Calculated properties

When oxygen vacancy near the a-Al2O3/a-InGa3Zn2O8 interface (6.7 Å into the amorphous InGa3Zn2O8 from interface 2, total charge +2, reaction: H in the O vacancy + H on a nearby anion → the vacancy + H2) is calculated with DFT-r2SCAN (remark: one path at one site in one model; not checked against measurements), the backward barrier is 0.13 eV. We ran PBEsol on HSE06 geometries on a Si dangling bond (backed by three O) with added F (charge 0; 5.6 Å into the amorphous SiO2 from the interface; nearest its centre are F at 0.8 Å, Si at 0.8 Å and O at 2.0 Å) in a stack of nitrided SiO2 on Si(001) (remark: atoms' shifts narrowly missed their lab check; one small model of the interface) and found that its defect-induced O 1s core-level binding energy shift (initial-state approximation, single atom at 3.3 Å from the defect centre, 3rd highest in value of 3 groups there) is -0.21 eV, its change in O 1s binding energy on introducing the defect (initial-state model, single-atom value, 2nd highest among 3 kinds of site 3.3 Å from the defect centre) is -0.10 eV, its initial-state contribution to the defect-induced O 1s binding-energy shift ΔE_B of an individual atom 3.3 Å from the defect center (algebraically largest of 3 distinct shifts at that distance) is 0.04 eV, its average initial-state O 1s BE shift due to the defect for 2 atoms 3.4 Å from its center is 0.05 eV, its defect-induced O 1s BE shift in the initial-state approximation (one atom, 3.5 Å from the defect center) is 0.01 eV and its defect-induced O 1s BE shift in the initial-state approximation (one atom, 3.6 Å from the defect center) is -0.05 eV. When a Ga atom (neighbours O at 1.84, 1.90 and 1.91 Å; H at 1.53 Å; nearest metal Ga at 2.87 Å; 1.53 Å from the defect) at an O vacancy holding one H (charge -1; as H on metal; the missing O was bonded to 1 In, 2 Ga and 1 Zn; nearest metals Zn at 1.5 Å, Ga at 1.8 Å, Ga at 2.1 Å, Zn at 2.6 Å and In at 3.6 Å) in amorphous In-Ga-Zn oxide (In:Ga:Zn = 2:3:1) is calculated with HSE06 ΔSCF on r2SCAN geometries (remark: not checked against measurements; a learned potential made the glass; metals trap two of the electrons, and in HSE06 such forms are almost never as stable as charge +1; without the cell's charged background, about 0.2 eV higher per unit of positive charge), the Ga 2p BE shift vs. mean Ga BE of the defect-free film is -0.05 eV. When a free-standing 3.11 nm thick (110) film of tetragonal Al2Cu (I4/mcm) (29 atomic layers, both faces Al-terminated and cut 1.35 Å above the next Al layer, 300 K, current along [1-1-1]) is calculated with DFT-r2SCAN (remark: not checked against measurements), the ballistic conductance divided by width (G_b/W) is 31.6 G₀/nm, the ballistic conductance per unit cross-sectional area is 0.788 ×10¹⁵ S/m², the (G_bal/A)/(G_bal/A)_bulk is 0.825 and the ratio of electrical conductivity to that of the bulk for a common constant relaxation time is 0.656.